DFT results

a-InGaZnO4 at a low density of 4.75 g/cm³, Zn atom (bonded to 4 O at 1.89 to 2.19 Å), sample 3, generated by quenching, no defect introduced by r²SCAN with semicore states (remark: such values missed their lab check; a learned potential made the glass) => quadrupole coupling C_Q of ⁶⁷Zn 39.3 MHz